Calculated properties

formula & symmetry & case & functional & remark & result \\
\hline
amorphous Ga-Zn oxide (Ga:Zn = 5:1) & - & O atom (bonded to 3 Ga; 2.73 Å from the defect) (the higher in coupling of 2 such) at an O vacancy with one H 2.9 Å away (charge -1; as H on metal; the missing O was bonded to 3 Ga; the metals nearest to the vacant site are Ga at 1.5 Å, Ga at 1.6 Å, Ga at 2.1 Å, Ga at 3.1 Å and Ga at 3.5 Å) & HSE06 on r²SCAN geometries & such values missed their lab check; a learned potential made the glass; metals trap two of the electrons & electric quadrupole coupling constant C_Q of the O-17 nucleus 5.94 MHz \\
Ga₂O₃ in the amorphous state & - & O atom (bonded to 3 Ga; 2.79 Å from the defect) at an O vacancy (charge +2; the missing O was bonded to 3 Ga; nearest metals Ga at 1.9 Å, Ga at 2.2 Å, Ga at 2.9 Å, Ga at 3.0 Å and Ga at 3.2 Å) & LAK on r²SCAN geometries & such values missed their lab check; a learned potential made the glass; includes a lasting rearrangement of the glass & electric quadrupole coupling constant C_Q of the O-17 nucleus 4.90 MHz \\
amorphous indium zinc oxide with an atomic In:Zn ratio of 1:3 & - & O vacancy holding one H (charge 0; as H on metal; the missing O was bonded to 2 In and 2 Zn; nearest metals In at 2.0 Å, Zn at 2.1 Å, Zn at 2.3 Å, In at 2.6 Å and Zn at 2.7 Å) & HSE06 on r²SCAN geometries & not checked against measurements; a learned potential made the glass; it may ionize in a larger cell; this form is never the stable one in HSE06 & standard deviation of the complete electron paramagnetic resonance line shape from hyperfine coupling to indium, gallium and hydrogen nuclei 126.2 mT; standard deviation of the complete electron paramagnetic resonance line shape from hyperfine coupling to all indium, gallium and hydrogen nuclei but the single largest contributor 12.1 mT; normalized participation ratio of the spin density (~150-atom cell) 0.069 \\
acid-mediated (H₃O⁺) hydrolytic scission of the Si–O bond in aqueous SiF₃-OGa(OH)₂(H₂O) (a molecular model of gallium silicate) & - & 3 additional explicit water molecules, 1 M etchant, associative mechanism & r²SCAN-D4/SMD//B3LYP-D4 & this method missed its lab check; includes the metal's uptake of water; the metal may hold too few waters; forms with a further bridge, which can be much lower, were left out & ΔG‡ of TS4 measured from the separated reactants at 25 °C (Si–O scission and H transfer) 9.1 kJ/mol; free energy of the product complex with respect to the isolated reactants at 25 °C -16.1 kJ/mol \\
ordered Ga₀.₅Al₀.₅Sb & P-4m2, No. 115 & Cr_{Ga}, ordered structure, atoms exchanged with the bulk elements & HSE06 & a hybrid suits this metal reservoir poorly; not checked against measurements & formation energy for EF in the middle of the band gap 1.42 eV; equilibrium charge state for a mid-gap Fermi level -1 e; defect formation energy at the valence band maximum (q = 0) 1.60 eV; defect formation energy at the valence band maximum (q = -1) 1.96 eV; defect formation energy at the valence band maximum (q = -2) 3.01 eV \\
amorphous HfO2 on amorphous InGa3Zn2O8 & - & Hf atom (bonded to 6 O at 1.98 to 2.22 Å; 2.0 Å from the defect's centre; at the interface) at an O vacancy with added 2 H (charge +4; 1.0 Å into the amorphous HfO2 from the interface) in a stack & HSE06 ΔSCF & atoms' shifts narrowly missed their lab check; one small model of the interface; includes a wider rearrangement of the stack; the passivant doesn't stay bonded at the defect; the frozen core made Hf's shifts 21% too large in test molecules & Hf 4f binding energy shift with respect to the same atom without the defect 1.05 eV \\
ordered Hf₀.₅Zr₀.₅O₂ & Pc, No. 7 & (Si_{Hf}–La_{Zr}) defect complex, polar orthorhombic phase, Hf and Zr in alternate (001) planes, charge 0, spin 1/2, about C1 symmetry, nucleus: Si with 4 O at 1.66 to 1.70 Å, part of the defect, 2.81 Å from the atom with the most spin & DD-PBE0 on HSE06 geometries & a lower, rearranged state exists; the isotropic part lacks core polarization & isotropic hyperfine interaction with the ²⁹Si nucleus 1.71 MHz; anisotropic ²⁹Si hyperfine constant b (A∥ = a + 2b) -0.40 MHz \\
surface reaction Ta(CH₃OH)(CH₃O)₃N* → Ta(CH₃O)₃N* + CH₃OH* on the N termination of ε-phase TaN(10-11) & - & - & RPBE//rev-vdW-DF2 & the top lies below the separated reactants or products & activation energy from the adsorbed reactant -0.05 eV \\
gas-phase dissociative electron attachment e⁻ + SnMe3(NSi2H6) → SnMe3 + NSi2H6⁻ & - & - & CCSD(T)//ωB97X-D3(BJ) & not checked against measurements & thermochemical threshold Eth(0 K) 0.87 eV \\
4H-SiC & P63mc & vanadium (V, which isn't a vacancy) on Si's site next to a vacancy of Si, 4H polytype, charge -2, spin 1/2, on the hexagonal site of Si and the quasi-cubic site of Si, about C1 symmetry, nucleus: Si with 4 C at 1.82 to 1.91 Å, 1.82 Å from the atom with the most spin & HSE06 & the ground state is unsure & spin-up minus spin-down electron count in the atom's Voronoi cell 0.007 electrons; s-projected spin magnetization within the atom's PAW sphere -0.003 electrons; p-orbital spin population in the atom's PAW sphere -0.007 electrons; integrated d spin density inside the atomic PAW sphere 0.010 electrons \\
reaction Ru(C2H5)Cp(CO)2* → Ru(cyclo[CCHCHCHCH])(C2H5)(CO)2* + H* on Ru(0001) precovered with 3.1 C2H5 per nm² & - & surface cell area 1.59 nm² & r²SCAN+rVV10//rev-vdW-DF2 & the same calculation in rev-vdW-DF2 missed its lab check on clean surfaces' barriers; any barrier to entering the layer is left out & saddle-point energy with respect to the gaseous reactant -2.70 eV \\
short-circuited SrVO₃(001)/wurtzite GaN(0001)/SrVO₃(001) capacitor with VO₂-terminated electrodes & - & 8 cation planes thick, cubic perovskite SrVO3 strained to fit the film, abrupt single-domain model, planes counted from the interface that the polarization points away from & r²SCAN+rVV10 & not checked against measurements; an electrode reconstructed & cation ⟨q_Bader⟩ in cation layer 7 1.62 e; cation ⟨q_Bader⟩ in cation layer 8 1.55 e \\
isolated Ti atom adsorbed on the clean α-Al₂O₃(0001) surface & - & - & transition-state theory on rev-vdW-DF2 with r²SCAN+rVV10's prefactor & the same calculation in r2SCAN+rVV10 missed its lab check on barriers & hop frequency per pathway in the easiest direction at 25 °C 0.00025 s⁻¹; hop frequency per pathway in the easiest direction at 100 °C 0.50 s⁻¹; hop frequency per pathway in the easiest direction at 250 °C 2900 s⁻¹; hop frequency per pathway in the easiest direction at 400 °C 360000 s⁻¹ \\
NiF₂(110) & - & reaction Ni(hfac)* + F* + Hhfac(g) → Ni(hfac)2* + HF(g) at a top Ni atom (originally bonded to 5 F), 1.20 nm² surface cell & RPBE//r²SCAN+rVV10 & not checked against measurements; crowded by its periodic images & reaction energy of the ligand's uptake 2.00 eV \\
the aqueous cleavage of the In-As bond of In(OH)2(H2O)-AsH2 (a cluster model of InAs) by acid hydrolysis with H3O⁺ & - & 2 further explicit waters, etchant at 1 mol/L, hydrolysis & r²SCAN-D4/SMD//B3LYP-D4 & this method missed its lab check; the metal has fewer neighbors than in many solids, so may react far more easily than its film; the metal may hold too few waters; ωB97M-V's barriers on metals are below measured ones & overall free-energy barrier ΔG‡ (25 °C, largest climb from the reactants or any earlier minimum) 90.9 kJ/mol; log10 of the Eyring rate constant per bond (s⁻¹) at 25 °C and 1 M etchant -3.1 \\
bare rutile GeO2(110) & - & etch step *GeF3 + HF(g) → *GeF3-F + H (on 1 O) (HF splitting its H-F bond; once the site has reacted with 3 HF), 1.07 nm² cell & r²SCAN+rVV10 & not checked against measurements; sensitive to the slab's thickness & E_ads = E(surface + reactant) − E(surface) − E(reactant) -0.59 eV; energy of the product state with respect to the non-interacting reactants -1.38 eV \\
Co & Fm-3m, No. 225 & interstitial Ar (Arᵢ) diffusion, ferromagnetic state & RPBE + harmonic transition-state theory & not checked against measurements; the small cell strains the interstitial, raising its energy; the small cell strains the saddle, raising its energy; most of the impurity would be trapped at vacancies, so a measured diffusivity would be lower & base-10 logarithm of the diffusivity D (m²/s) at 100 °C -12.0; base-10 logarithm of the diffusivity D (m²/s) at 400 °C -10.2; base-10 logarithm of the diffusivity D (m²/s) at 800 °C -9.3; effective activation energy of diffusivity, −kB d(ln D)/d(1/T), at 400 °C 0.30 eV; log10 D0 (D0 in m²/s, T = 400 °C) -7.9 \\
IrF* on Si-terminated IrSi(011) (b < a < c) at a preadsorbed F coverage of 10.2 nm⁻² & - & surface cell area 1.57 nm² & rev-vdW-DF2 & this method missed its lab check on clean surfaces; the surface itself rearranges; the layer rearranges into a lower form than its reference; the search may have missed a lower arrangement of the layer; may include a further rebuilding of the surface & formation energy, ΔE_form, using solid Ir, HF gas and H₂ gas as references 2.47 eV; adsorption energy relative to that on the clean surface (positive = destabilized) 1.83 eV \\
reaction MoCp(CO)2(NO)* → Mo(cyclo[CCHCHCHCH])(CO)2(NO)* + H* on Mo(321) precovered with 10.8 NH per nm² & - & surface cell area 1.67 nm² & r²SCAN+rVV10//rev-vdW-DF2 & the same calculation in rev-vdW-DF2 missed its lab check on clean surfaces' barriers; the surface itself rearranges; an adsorbed state may be short-lived; it may split as it lands; the barrier may be far too high, as the path may not begin at the reactant's lowest pose & activation energy from the adsorbed reactant 1.20 eV \\
Cl-decorated O vacancy near the interface of amorphous HfO₂ on amorphous SiO₂ & - & distance from interface 1 into the amorphous HfO₂: 0.3 Å & HSE06 & one site in one model & net spin polarization N↑ − N↓ in charge state -1 0.00 μB; d(Cl–Hf), shortest bond of the Cl atom, q = -1 2.496 angstrom; IAO partial charge on Cl (charge state -1) -0.25 e \\
initially clean Cu(100) with 7.9 Cl atoms added per nm² & - & recoil ejection of CuCl from the surface, CuCl with its shared ligands kicked outward normal to the surface, its Cu bonded to 8 surface Cu and 1 surface Cl atoms, its Cl atoms making 3 bonds to surface Cu, Cu 1.66 Å under the uppermost atom, 1.01 nm², 0 K, one run at 6.533 eV recoil & r²SCAN molecular dynamics & - & force pulling the CuCl fragment back toward the surface at 129.41 fs 0.92 eV/Å; force pulling the CuCl fragment back toward the surface at 154.88 fs 0.95 eV/Å; force pulling the CuCl fragment back toward the surface at 179.69 fs 1.12 eV/Å; force pulling the CuCl fragment back toward the surface at 212.71 fs 0.82 eV/Å; force pulling the CuCl fragment back toward the surface at 257.17 fs 0.26 eV/Å \\
gaseous SbH2(OSiMe3)⁺ & - & doublet, in loosely held pieces, cation of: dihydrido(trimethylsiloxo)antimony & ωB97X-D3(BJ) & - & minimum interatomic separation between Sb and H 2.490 angstrom; R_Sb–O 1.847 angstrom \\
the reaction SiH(CH3)3* → Si(CH3)3* + H* on Pt(111) & - & - & r²SCAN+rVV10//rev-vdW-DF2 & not checked against measurements & ΔE_rxn (species adsorbed separately) -1.80 eV \\
amorphous In-Ga-Zn oxide (In:Ga:Zn = 3:1:1) & - & In atom (neighbours O at 2.06, 2.07, 2.12, 2.12 and 2.40 Å; nearest metal Ga at 3.17 Å; 3.98 Å from the defect) at an O vacancy with one H 2.4 Å away (charge 0; as H on metal; the missing O was bonded to 3 In and 1 Ga; the metals nearest to the vacant site are Ga at 1.6 Å, In at 2.3 Å, In at 2.5 Å, In at 3.6 Å and Ga at 3.8 Å) & HSE06 on r²SCAN geometries & a learned potential made the glass; it may ionize in a larger cell; this form is never the stable one in HSE06 & s-projected atomic spin population (PAW sphere) 0.005 electrons; p-orbital spin population in the atom's PAW sphere 0.003 electrons; d contribution to the atomic spin moment inside the PAW sphere 0.000 electrons \\